Simulation summary

| Formula | Symmetry | Case | Method | Result |
|---|---|---|---|---|
| Cs2NaVO4 | P21/m | (010) surface, 9.2 Å film | r2SCAN | ⟨dNN⟩ 2.103 Å; vertical distance between the film's topmost and bottommost nuclei 8.445 Å; shortest interatomic distance d_min 1.687 Å |
| HfZrTi6N8 (hafnium zirconium titanium nitride) | Fmmm | - | mBEEF | N(E) within ~0.4 eV of EF 0.399 states/eV per atom |
| (100) La2GeS5 surface | Pbam | 11.6 Å thin film | r2SCAN | ⟨dNN⟩ 2.584 Å; vertical distance between the film's topmost and bottommost nuclei 10.58 Å; shortest interatomic distance d_min 2.279 Å |
| ZrNb2N3 (zirconium niobium nitride) | R32 | C_N center, doped with 4.17% carbon | r2SCAN | unit-cell parameter a 5.264 Å; lattice constant c 16.66 Å; mean dopant-site bond length (CN = 6) 2.229 Å; ΔV_atom/V_atom 0.210 % |
| Ti3GeO8 | P-4m2 | Vac_Ge× center, 48-atom simulation cell, with respect to the elemental phases | r2SCAN | defect formation energy 11.92 eV |
| Zr3CoAl3Sn2 | P-62m | (10-10) surface, 6.0 Å film | MACE-MPA-0 (machine-learned potential) | E_surf 1.19 J/m^2 |
| AuAg2S2 (gold silver sulfide) | I4/mmm | (101) facet, 10.8 Å thin film | SCAN+rVV10 | calculated E_gap 0.00 eV |
| intermetallic Sc2GaSn3 | I4_1/amd | - | PET-MAD-S 1.6 (machine-learned potential) | formation energy per atom -0.48 eV atom⁻¹ |